Calculated properties

crystal & system & method & remark & result \\
\hline
gaseous Ni(dmap)2 & dmap: 1-dimethylamino-2-propoxo & ωB97M(2)//PBE0-D3(BJ) & a ground state's spin is unsure & singlet → triplet spin-state energy ΔE 67.8 kJ/mol \\
gaseous PdI2 & - & ωB97M(2)//PBE0-D3(BJ) & - & singlet → triplet spin-state energy ΔE 45.1 kJ/mol \\
gaseous IrH2Cl3 & - & PBE0-D3(BJ)//ωB97X-D3(BJ) & a species has a lower, rearranged form; strong spin-orbit coupling is left out & S–T gap (E_triplet − E_singlet) 16.3 kJ/mol \\
gaseous Ni(triaz)2 & triaz: 1,3-diisopropyltriazenido & ωB97M(2)//PBE0-D3(BJ) & a ground state's spin is unsure & singlet → triplet spin-state energy ΔE 77.0 kJ/mol \\
gaseous Ru(PF3)4 & - & PBE0-D3(BJ) & - & singlet → triplet spin-state energy ΔE 36.2 kJ/mol \\
gaseous IrO(C2H4)Cp & - & PW6B95-D3(BJ)//ωB97X-D3(BJ) & - & S–T gap (E_triplet − E_singlet) 7.7 kJ/mol \\
gaseous Rh(CH3O)Cl2 & - & PW6B95-D3(BJ)//ωB97X-D3(BJ) & - & S–T gap (E_triplet − E_singlet) 6.2 kJ/mol \\
gaseous Co(dmp)3 & dmp: 3-dimethylaminopropyl & r²SCAN-D4//PBE0-D3(BJ) & a ground state's spin is unsure & singlet → triplet spin-state energy ΔE 14.3 kJ/mol \\
gaseous MoCpCl(CO)2 & - & PW6B95-D3(BJ)//ωB97X-D3(BJ) & - & S–T gap (E_triplet − E_singlet) 12.5 kJ/mol \\
gaseous LaF & - & r²SCAN-D4//PBE0-D3(BJ) & - & singlet → triplet spin-state energy ΔE -0.2 kJ/mol \\
gaseous TaMe3 & - & r²SCAN-D4//PBE0-D3(BJ) & a ground state's spin is unsure & singlet → triplet spin-state energy ΔE 5.2 kJ/mol \\
gaseous PtO(CH3)2 & - & ωB97M-V//ωB97X-D3(BJ) & - & S–T gap (E_triplet − E_singlet) 22.5 kJ/mol \\
gaseous PdBr2 & - & r²SCAN-D4//PBE0-D3(BJ) & a ground state's spin is unsure & singlet → triplet spin-state energy ΔE -12.4 kJ/mol \\
gaseous WF4 & - & ωB97M(2)//PBE0-D3(BJ) & - & singlet → triplet spin-state energy ΔE 64.7 kJ/mol \\
gaseous Ru(CH2CHCH2)2 & - & PW6B95-D3(BJ)//ωB97X-D3(BJ) & - & S–T gap (E_triplet − E_singlet) 14.0 kJ/mol \\
gaseous [Mo(NH2)5]2 & - & PBE0-D3(BJ) & a ground state's spin is unsure & singlet → triplet spin-state energy ΔE 0.3 kJ/mol \\